{"formula": "isolated AlN(0001) slab of 6 cation planes built from the P6_3mc wurtzite phase", "case": "2×2 cell, with 1 × (F⁻ added on the positive face and H⁺ added on the negative face) per 33 Å² cell, faces named by its polarization as cut", "xc": "LDA on r2SCAN+rVV10 geometries", "remark": "not checked against measurements; the film left that phase as it relaxed, and what it became depends on the search", "surface excess energy per unit area relative to the parent crystal and gaseous HF at 0 K, averaged over both sides [J/m^2]": 1.731, "E_rel (refs. bulk P63mc WZ and free HF, 0 K) [meV per cation]": 300.1}
{"formula": "CH3CH2CHCH2 adsorbed on Ir(100)", "xc": "detailed balance with unit sticking on optB88-vdW//rev-vdW-DF2", "remark": "the same calculation in rev-vdW-DF2 missed its lab check on binding energies", "log10 k_des (s⁻¹) at 200 °C": -0.6, "log10 k_des (s⁻¹) at 300 °C": 2.6, "log10 k_des (s⁻¹) at 400 °C": 4.8}
{"formula": "H/Ge(110)", "case": "reaction SiH3CH3(g) + H* → SiH2CH3* + H2(g) (exchange with a surface group; the two bonds swap partners) at a surface Ge atom, cell cross-section 1.36 nm² parallel to the surface", "xc": "ωB97M-V//r2SCAN+rVV10 with a CCSD(T) cluster correction", "remark": "not checked against measurements", "Ea (relative to the adsorbed state) [eV]": 2.57, "apparent activation energy (TS relative to the separated reactants) [eV]": 2.33, "backward barrier from the adsorbed products [eV]": 2.67, "overall barrier height, largest energy difference between any state and a later, higher one, counting desorption [eV]": 2.57}
{"formula": "amorphous In-Ga-Zn oxide (In:Ga:Zn = 2:1:2)", "case": "Zn atom (bonded to 4 O; 2.38 Å from the defect) at two interstitial H from a split H2 (charge 0; as one H on metal and a hydroxyl; the metals nearest to either H are In at 1.9 Å, Zn at 2.4 Å, Zn at 2.4 Å, Zn at 2.5 Å and Zn at 2.5 Å)", "xc": "r2SCAN", "remark": "such values missed their lab check; a learned potential made the glass", "⁶⁷Zn quadrupole coupling constant (C_Q) [MHz]": 30.5, "electric field gradient asymmetry parameter": 0.43}
{"formula": "a-In–Ga–Zn–O with cation ratio In:Ga:Zn = 4:1:1", "case": "11 O atoms (those within 4 Å of the defect) at an O vacancy (charge +2; the missing O was bonded to 4 In; nearest metals In at 2.0 Å, In at 2.3 Å, In at 2.5 Å, In at 2.6 Å and In at 3.1 Å)", "xc": "r2SCAN", "remark": "not checked against measurements; a learned potential made the glass; includes a lasting rearrangement of the glass; without the cell's charged background, about 0.2 eV higher per unit of positive charge", "average initial-state O 1s BE shift vs. the same atoms in the defect-free cell [eV]": 0.24}
{"formula": "wurtzite GaN", "sg": "P63mc", "case": "Fe on Ga's site next to a vacancy of N, net spin 5 μB at charge +3 and 4 μB at charge +2, in a metastable form at charge +3", "xc": "HSE06", "remark": "one charge would lose its carrier to a band; such values missed their lab check", "emission linewidth at 0 K for electron capture by the +3 charge state [eV]": 0.34}
{"formula": "a-In–Ga–Zn–O with cation ratio In:Ga:Zn = 1:2:1", "case": "O atom (bonded to 3 Ga; to 3 Ga and 1 Zn without the defect; 3.62 Å from the defect) at an O vacancy holding one H (charge -1; as H on metal; the missing O was bonded to 2 Ga and 1 Zn; nearest metals Ga at 1.4 Å, Ga at 2.1 Å, Zn at 2.6 Å, Ga at 2.9 Å and Ga at 3.1 Å)", "xc": "r2SCAN", "remark": "not checked against measurements; a learned potential made the glass; it may ionize in a larger cell; metals trap two of the electrons, and in HSE06 such forms are almost never as stable as charge +1; without the cell's charged background, about 0.2 eV higher per unit of positive charge; with the core hole its sign may differ", "initial-state oxygen 1s core-electron binding energy minus its mean value in the film without defects [eV]": -0.19, "change in the atom's initial-state O 1s binding energy on introducing the defect [eV]": -0.15}
{"formula": "a-In–Ga–Zn–O with cation ratio In:Ga:Zn = 2:1:3", "case": "O atom (bonded to 2 In, 1 Ga and 1 Zn; 2.72 Å from the defect) at an O vacancy holding one H (charge -1; as H on metal; the missing O was bonded to 2 In and 2 Zn; nearest metals In at 2.2 Å, In at 2.3 Å, Zn at 2.4 Å, Ga at 2.9 Å and Zn at 3.0 Å)", "xc": "LAK on r2SCAN geometries", "remark": "such values missed their lab check; a learned potential made the glass; it may ionize in a larger cell; metals trap two of the electrons, and in HSE06 such forms are almost never as stable as charge +1", "nuclear quadrupole coupling constant C_Q of ¹⁷O [MHz]": -2.69}
{"formula": "the reaction Hf(NH2)I* → HfI* + NH2* on Hf/N-terminated HfN(100)", "xc": "optB88-vdW//rev-vdW-DF2", "remark": "this method puts whole depositions too far uphill", "reaction energy at infinite separation of the adsorbed species [eV]": 1.36}
{"formula": "InMe3 adsorbed on bare Nb(110)", "case": "coverage 0.81 per nm², intact", "xc": "rev-vdW-DF2", "remark": "at best metastable, as a reacted form is lower in r2SCAN+rVV10", "min. d(In–Nb), adsorbate In to surface Nb [Å]": 2.89}
{"formula": "Ir(001)/BaTiO3(001)/SrRuO3(001) capacitor, listed top to bottom, with SrO-ended SrRuO3 and tetragonal P4mm BaTiO3, in short circuit", "case": "17 cation planes with TiO2 terminal layers, cubic perovskite SrRuO3 plus fcc Ir taking the film's in-plane lattice constant, abrupt single-domain, negative polarization bound charge at the top interface", "xc": "r2SCAN+rVV10", "remark": "the same calculation in HSE06 missed its lab check; sensitive to spin; a band edge is near the Fermi level in r2SCAN+rVV10, so carriers may spill into the film", "electron injection barrier at the electrode from which the polarization points away [eV]": 0.44, "electron barrier height for polarization directed toward the interface [eV]": 0.17, "Schottky barrier for holes ΦBp (P away from the contact) [eV]": 1.79, "hole SBH at the interface on the head side of the polarization vector [eV]": 2.05}
{"formula": "reaction RhCp(CO)2* + H* → Rh(CO)2* + CpH* on Rh(211) precovered with 11.2 H per nm²", "case": "1.78 nm² of surface per periodic cell", "xc": "harmonic transition-state theory on optB88-vdW//rev-vdW-DF2", "remark": "the same calculation in rev-vdW-DF2 missed its lab check on clean surfaces' barriers; an adsorbate's ring lies on the surface, and has nearly left its metal; the barrier may be too low, as DFT didn't follow the whole path; DFT didn't follow the whole path; may be too fast, as any rise to the separated fragments isn't counted", "log10 of the forward rate coefficient in s⁻¹ per surface site at 200 °C, for unit coverages of the reactants": 4.8, "log10 of the forward rate coefficient in s⁻¹ per surface site at 300 °C, for unit coverages of the reactants": 6.3, "log10 of the forward rate coefficient in s⁻¹ per surface site at 400 °C, for unit coverages of the reactants": 7.3}
{"formula": "amorphous InGaZnO4 with a surface OH density of 6.9 nm⁻²", "case": "band of the twist of SiH2 bonded to N and O (mixed with the C-C stretch of CH3 bonded to C; one mode per cell) at the reacting site before the step O-SiH2(NHtBu)* + H2O → O-SiH2(OH)* + tBuNH2 (earlier: SiH2(NHtBu)2 binds at O-H and loses NHtBu as tBuNH2), cell covering 1.2 square nanometres", "xc": "PBEsol", "remark": "not checked against measurements; one small patch, and a learned potential made the glass", "IIR per cell (E ⊥ surface) [km/mol]": 0.0}
{"formula": "gas-phase formation of SiHClI2 and AlH(CH3)2 from SiH2I2 and Al(CH3)2Cl via ligand exchange", "xc": "r2SCAN-D4//ωB97X-D3(BJ)", "remark": "not checked against measurements", "enthalpy of reaction at 298 K [kJ/mol]": 86.6}
{"formula": "Pt(111) with adsorbed AlH3", "xc": "detailed balance with unit sticking on r2SCAN+rVV10//rev-vdW-DF2", "remark": "the same calculation in rev-vdW-DF2 missed its lab check on binding energies", "log10 k_des (s⁻¹) at 200 °C": -27.7, "log10 k_des (s⁻¹) at 300 °C": -20.1, "log10 k_des (s⁻¹) at 400 °C": -14.7}
{"formula": "gallium zinc oxide (amorphous, 1 Ga per 1 Zn)", "case": "O atom (of a hydroxyl; neighbours Zn at 1.96 Å (which has 5 O), Zn at 2.08 Å (4 O); H at 0.970 Å; 0.97 Å from the defect) at interstitial H (charge -1; as a hydroxyl; nearest metals Ga at 2.5 Å, Zn at 2.6 Å, Zn at 2.8 Å, Zn at 2.8 Å and Ga at 3.1 Å)", "xc": "HSE06 on r2SCAN geometries", "remark": "such values missed their lab check; a learned potential made the glass; metals trap two of the electrons; includes a lasting rearrangement of the glass; the sign means little, as η is near 1", "nuclear quadrupole coupling constant C_Q of ¹⁷O [MHz]": 6.57, "electric field gradient asymmetry parameter": 0.94}
{"formula": "CaF2 (111) surface", "case": "reaction Ca* + F* + HNMe2(g) → Ca(NMe2)* + HF(g) at a top Ca atom (originally bonded to 7 F), simulation cell with a 1.52 nm² cross-section parallel to the surface", "xc": "r2SCAN+rVV10", "remark": "not checked against measurements", "ΔE_rxn for the ligand-uptake step [eV]": 2.20}
{"formula": "gaseous Hf(OMe)", "case": "name: methoxohafnium", "xc": "binary-encounter-Bethe (BEB) theory on G0W0 levels//ωB97X-D3(BJ)", "remark": "not checked against measurements", "electron-impact total ionization cross section (TICS) at 50 eV [Å²]": 11.7, "electron-impact total ionization cross section (TICS) at 70 eV [Å²]": 11.7, "electron-impact total ionization cross section (TICS) at 100 eV [Å²]": 10.9, "electron-impact total ionization cross section (TICS) at 200 eV [Å²]": 8.38, "electron-impact total ionization cross section (TICS) at 500 eV [Å²]": 4.84, "electron-impact total ionization cross section (TICS) at 1000 eV [Å²]": 2.92}
{"formula": "GaAs", "case": "arsenic-site vacancy adjacent to nitrogen replacing arsenic, N↑ − N↓ equivalent to 0 μB at q = +3 and 1 μB at q = +2", "xc": "r2SCAN", "remark": "one charge is never the lowest (negative U); one charge would lose its carrier to a band; such values missed their lab check", "emission linewidth at 0 K for electron capture by the +3 charge state [eV]": 0.12}
{"formula": "MoS2", "case": "recoiling Mo atom, 2H, 6-fold S-coordinated PKA, 150 atoms, T = 0 K, r2SCAN+rVV10 lattice constants, PKA direction [-1 0.73 0.27 -0.02] at 55° to a bond, impact parameter 0.8 Å on the Mo atom 3.1 Å ahead, one run, E_PKA = 42.8 eV", "xc": "r2SCAN molecular dynamics", "residual Mo vacancy count": 1, "residual S vacancy count": 0.00, "number of displaced atoms remaining (interstitial, off-site or antisite)": 1, "number of replacement atoms (excluding antisites)": 1, "final distance of the primary recoil atom from its original lattice site [Å]": 3.2}
{"formula": "4H-SiC", "case": "beryllium replacing silicon, 4H polytype, charge -1, Cs symmetry, local vibrational mode: the 3rd highest of 3, mainly a stretch of C-Be, in a phonon gap", "xc": "r2SCAN", "fraction of the mode's kinetic energy on a C atom 1.83 Å from the defect's Be atom": 0.56, "mode kinetic energy fraction on the defect Be": 0.20, "vibration angle of the defect's Be atom with respect to the c-axis [°]": 61}
{"formula": "Si3N4/GaN structure with polar interfaces", "case": "N atom (bonded to 4 Si at 1.85 to 2.07 Å; 3.2 Å from the defect's centre; 5.5 Å into the amorphous Si3N4 from the interface at the N face (000-1) of GaN) at an N vacancy (charge +3; 3.7 Å into the amorphous Si3N4 from the interface at the Ga face (0001) of GaN) in a stack", "xc": "r2SCAN ΔSCF on HSE06 geometries", "remark": "atoms' shifts narrowly missed their lab check; one small model of the interface; includes a wider rearrangement of the stack; a bond of the stack has broken; a lower structure may be missing", "N 1s chemical shift relative to the same atom in the absence of the defect [eV]": 2.19}
{"formula": "indium zinc oxide (amorphous, 1 In per 5 Zn)", "case": "Zn atom (bonded to 4 O at 1.96 to 2.03 Å), quenched structure 3, no defects", "xc": "r2SCAN with semicore states", "remark": "such values missed their lab check; a learned potential made the glass", "⁶⁷Zn quadrupole coupling constant (C_Q) [MHz]": 11.5}
{"formula": "TaP", "sg": "I4_1md, tetragonal", "case": "free-standing 1.14 nm thick (001) film, asymmetric slab of 8 atomic layers, ordered O adlayer (9 atoms/nm²) on the Ta-terminated top surface, 300 K, transport along the higher-conductivity in-plane <100> direction", "xc": "PBEsol + non-self-consistent spin-orbit coupling on rescaled r2SCAN geometries", "remark": "not checked against measurements; for the clean film: functionals differ widely on its moments", "ballistic conductance ratio G/G_clean (same crystallographic direction)": 0.747}
{"formula": "a-In–Ga–Zn–O with cation ratio In:Ga:Zn = 3:1:1", "case": "Zn atom (bonded to 5 O at 1.95 to 2.34 Å), quenched structure 6, no defects", "xc": "LAK on r2SCAN geometries", "remark": "such values missed their lab check; a learned potential made the glass", "⁶⁷Zn quadrupole coupling constant (C_Q) [MHz]": 22.3}
{"formula": "indium gallium oxide (amorphous, 1 In per 1 Ga)", "case": "O atom (neighbours Ga at 2.00 Å (which has 4 O), In at 2.15 Å (5 O), In at 2.24 Å (6 O), In at 2.39 Å (6 O); 2.19 Å from the defect) at an O vacancy (charge +2; the missing O was bonded to 1 In and 3 Ga; nearest metals Ga at 2.2 Å, Ga at 2.3 Å, Ga at 2.3 Å, In at 2.7 Å and Ga at 3.0 Å)", "xc": "LAK ΔSCF on r2SCAN geometries", "remark": "not checked against measurements; a learned potential made the glass; without the cell's charged background, about 0.2 eV higher per unit of positive charge", "O 1s core-level binding energy shift relative to the O average in the defect-free film [eV]": 0.23}
{"formula": "the reaction Ni(Cp)* → Ni(cyclo[CCHCHCHCH])* + H* on Al-terminated NiAl(100)", "xc": "RPBE//rev-vdW-DF2", "remark": "this method puts whole depositions too far uphill", "reaction energy at infinite separation of the adsorbed species [eV]": 0.47}
{"formula": "monoclinic HfO2", "case": "lanthanum replacing hafnium adjacent to carbon replacing oxygen, O site surrounded by 3 Hf atoms averaging 2.08 Å away, m_tot(q = +1) = 2 μB, m_tot(q = 0) = 1 μB, q = 0 not in its ground-state configuration", "xc": "HSE06", "remark": "it has rearranged away from the named sites; one charge is never the lowest (negative U)", "donor level (0/+) above Ev [eV]": 3.06, "donor level (0/+) below Ec [eV]": 2.66}
{"formula": "sinoite (Si2N2O)", "case": "aluminum replacing silicon adjacent to aluminum replacing silicon, charge -1, spin 1/2, about C1 symmetry, nucleus: Si with 1 O at 1.63 Å and 3 N at 1.71 to 1.73 Å, 4.33 Å from the atom with the most spin", "xc": "DD-PBE0 on HSE06 geometries", "∫(ρ↑ − ρ↓) dV over the atom's Voronoi cell [electrons]": 0.002}
{"formula": "In3AlAs4", "sg": "P-43m, cubic", "case": "argon interstitial, alloy with ordered site occupancies", "xc": "DD-RSH-CAM", "remark": "the carriers may be the host's own; a charge may not be stable; a lower state may be missing; this method missed its lab check", "most positive stable charge [e]": 2, "lowest thermodynamically stable charge state [e]": 0.00}
{"formula": "bare Si(100), with buckled dimers (p(2×2))", "case": "C atom (in C4H10N; bonded to 2 H, N and C; one of 2 alike) of reacted Ta(NtBu)(NEt2)3 (split into C12H29N3Ta (on Si) and C4H10N (on Si)), coverage 0.42 per nm²", "xc": "HSE06 ΔSCF on r2SCAN+rVV10 geometries", "remark": "not checked against measurements; other products may be lower", "core-level C 1s binding-energy shift (relative to C bonded to 2 H, N and C in gaseous Ta(NtBu)(NEt2)3, a mean over 6 such atoms) [eV]": -0.43}
{"formula": "Mo3Si", "sg": "Pm-3n, cubic", "case": "dissolved Fe, element-rich limits at μi = μi(pure element) or where a vacancy formation energy reaches zero, other compounds neglected", "xc": "optB86b-vdW on r2SCAN geometries", "remark": "the same calculation in r2SCAN missed its lab check; this route is in doubt", "equilibrium activation energy Q for diffusion via Mo vacancies in the Mo-rich limit, measured from its lowest-energy site [eV]": 4.71, "Q (V_Mo mechanism, equilibrium, Si-rich, from the most stable site) [eV]": 3.75}